Computed values

monoclinic Li3CrPu2S6 (C2/m) by r²SCAN -> E_hull 54 meV atom⁻¹, E_coh 4.36 eV/atom, density 5.26 g/cm³